{"compound": "h-boron nitride", "system": "C-Be pair (CB–BeB), at the measured lattice, charge 0, atom: Be with 3 N at 1.53 to 1.59 Å, part of the defect", "method": "r2SCAN ΔSCF", "remark": "such values missed their lab check, which had only other elements; functionals differ on Be's initial-state shifts", "initial-state part of the Be 1s shift (relative to Be on B's site at charge -1) [eV]": 1.44, "final-state (screening) part of the Be 1s shift (relative to Be on B's site at charge -1) [eV]": 0.00}
{"compound": "4H-carborundum", "system": "Be-B pair (BeSi–BSi), 4H polytype, charge -1, on the Si site with 4 C at 1.89 to 1.90 Å, atom: Be with 3 C at 1.80 Å, part of the defect", "method": "r2SCAN ΔSCF", "remark": "such values missed their lab check, which had only other elements; functionals differ on Be's initial-state shifts", "initial-state part of the Be 1s shift (relative to Be on Si's site at charge -2) [eV]": 0.81, "final-state (screening) part of the Be 1s shift (relative to Be on Si's site at charge -2) [eV]": 0.22}
{"compound": "cubic diamond (carbon)", "system": "H-Be pair (H_i–Be_C), charge -1, atom: Be with 1 H at 1.22 Å and 4 C at 1.59 to 1.87 Å, part of the defect", "method": "r2SCAN ΔSCF", "remark": "such values missed their lab check, which had only other elements; one k-point can split like atoms by about 0.3 eV; functionals differ on Be's initial-state shifts", "initial-state part of the Be 1s shift (relative to Be on C's site at charge -2) [eV]": 2.60, "final-state (screening) part of the Be 1s shift (relative to Be on C's site at charge -2) [eV]": 0.05}
{"compound": "beta-Ga2O3", "space_group": "C2/m", "system": "Be on Ga's site next to Ca on Ga's site, charge 0, on the Ga site with 4 O at 1.84 to 1.87 Å and the Ga site with 6 O at 1.94 to 2.08 Å, atom: Be with 4 O at 1.57 to 1.72 Å, part of the defect", "method": "r2SCAN ΔSCF", "remark": "such values missed their lab check, which had only other elements; functionals differ on Be's initial-state shifts", "initial-state part of the Be 1s shift (relative to Be on Ga's site at charge -1) [eV]": 0.86, "final-state (screening) part of the Be 1s shift (relative to Be on Ga's site at charge -1) [eV]": 0.09}